Calculated properties

Within DFT (r2SCAN), hexagonal CaAgPb (P6$_{3}$/mmc) is found to have a total magnetic moment per atom of 0.0 Bohr magnetons per atom.